Simulation summary

optB88-vdW//rev-vdW-DF2 run on surface reaction CH3(ads) + O(ads) → CH2(ads) + OH(ads) on Ir(211) (remark: not checked against measurements) finished: reaction energy relative to isolated adsorbed species, without coadsorbate interactions = -0.16 eV
rev-vdW-DF2 run on the reaction CCHO* + O* → CCO* + OH* on Mo(111) (remark: not checked against measurements) finished: reaction energy relative to isolated adsorbed species, without coadsorbate interactions = 0.35 eV
rev-vdW-DF2//r2SCAN+rVV10 run on bare Ru(0001) surface, reaction Ru(chd)(CO)3 → Ru(chd)(CO)2* + CO* (Ru(chd)(CO)3 = tricarbonyl(1,3-cyclohexadiene)ruthenium) at a full inhibitor layer of trimethoxy(propyl)silane (bound by Si(nPr)(OMe)3 → SiC6H15O3* + ½ H2; 1.9 per nm²), lateral cell area: 1.57 nm² (remark: not checked against measurements; the inhibitors move aside, over an unknown barrier) finished: reaction energy from the separated reactants to the adsorbed products = -1.78 eV
ωB97M-V//r2SCAN+rVV10 run on amorphous HfO2 surface bearing 6.7 OH groups per nm², reaction [C2H3O2]* + HfCp2Cl2 → Cl* + [C2H3O2]Hf(C5H5)2Cl* (HfCp2Cl2 = dichlorobis(cyclopentadienyl)hafnium) at a full inhibitor layer of acetic acid (bound by AcOH + OH* → C2H3O2* + H2O; 6.7 per nm²), lateral cell area: 1.19 nm² (remark: not checked against measurements; in the adsorbed product the ligand only bridges to the surface; one patch of a glass that a learned potential made) finished: reaction energy from the separated reactants to the adsorbed products = 0.06 eV